Calculated properties

Q: What does r2SCAN meta-GGA give for Fe3Ni2Pd [Cmmm]?
A: The EFG Vzz (Ni) is -0.22 ×10²¹ V/m², the electric field gradient asymmetry η at the nickel nucleus is 0.33, the abs(CQ) for Ni is 0.848 MHz, the frequency of the uppermost Ni NQR line is 0.431 MHz, the EFG Vzz (Pd) is 0.41 ×10²¹ V/m² and the electric field gradient asymmetry η at the palladium nucleus is 0.67.

Task: estimate the r2SCAN meta-GGA result for Hf3Pt4Bi2Sb2 [I-42m].
Answer: average QTAIM charge of Hf 1.82 e, average QTAIM charge of Pt -1.49 e, average QTAIM charge of Bi 0.00 e and average QTAIM charge of Sb 0.25 e